Computed values

## As2S2Se in R-3m, no. 166
LDA results
remark: doubtful: the gap is so narrow that the bands may be inverted
electron effective mass m*: 0.14 m_e